Simulation summary

At the CCSD(T)-corrected RPA+rSE//r²SCAN+rVV10 level, H<sub>2</sub>O on F-terminated Si(111), all top-layer Si dangling bonds capped by F (molecularly adsorbed at 0.87 per nm²) (remark: not checked against measurements; an idealized termination) shows an adsorption energy, defined as E(adsorbate/surface) − E(surface) − E(free adsorbate) of -0.20 eV.